First-principles data

We ran LAK on r²SCAN geometries on an O atom (bonded to 1 In, 1 Ga and 1 Zn; 2.73 Å from the defect) at an O vacancy (charge +2; the missing O was bonded to 1 In, 2 Ga and 1 Zn; nearest metals In at 2.3 Å, Ga at 2.3 Å, Ga at 2.4 Å, Zn at 2.9 Å and Ga at 3.0 Å) in amorphous oxide with a metal composition of In:Ga:Zn = 3:2:1 (remark: such values missed their lab check; a learned potential made the glass) and found that its ¹⁷O quadrupole coupling C_Q (eQV_zz/h) is 5.28 MHz.